First-principles data

Formula & Case & Functional & Remark & Result \\
\hline
ligand-exchange pathway from MoOCl4 + AlI3 to MoOCl3I + AlClI2 in the gas phase & - & transition-state theory with Eckart tunneling on PBE0-D3(BJ)//ωB97X-D3(BJ) & not checked against measurements; part of the path wasn't followed, so the barrier may be higher; overstated, as the saddle lies below the reactants & log10 k at 100 °C (high-pressure limit, k in cm³ molecule⁻¹ s⁻¹) -10.0; log10 k at 200 °C (high-pressure limit, k in cm³ molecule⁻¹ s⁻¹) -10.9; log10 k at 300 °C (high-pressure limit, k in cm³ molecule⁻¹ s⁻¹) -11.7; log10 k at 400 °C (high-pressure limit, k in cm³ molecule⁻¹ s⁻¹) -12.3 \\
SnO2 (P42/mnm) doped on the Sn site at an atomic ratio Nb/(Nb+Sn) of 6.25% (1.7×10²¹ cm⁻³) & regularly spaced neutral dopants, constrained to the pristine r2SCAN cell, no SO coupling & TASK on r2SCAN geometries & not checked against measurements; one dopant per cell can't show mixed charge states; dopant states pin the Fermi level, so the carrier count is an estimate & number of conduction electrons per impurity atom 0.06 \\
free pair of neutral fluorine and chlorine atoms & head-on impact, CM-frame energies, lowest electronic state obtained & scalar-relativistic PBE0 & not checked against measurements & closest-approach distance at 1 eV 1.273 Å; closest-approach distance at 3 eV 1.216 Å; closest-approach distance at 10 eV 1.098 Å; closest-approach distance at 30 eV 0.943 Å; closest-approach distance at 100 eV 0.749 Å; closest-approach distance at 300 eV 0.562 Å \\
one W atom on a free-standing octahedral (1T) PtSe2 monolayer missing one Se atom from the upper face and a nearest Se atom from the lower face & at its final position after adsorption & r2SCAN+rVV10 & - & Bader charge of W 1.33 e; site-projected moment of W (Hirshfeld scheme) 0.51 μ_B; total magnetization 0 μ_B; shortest W-Pt distance 2.34 Å; shortest W-Se distance 2.50 Å \\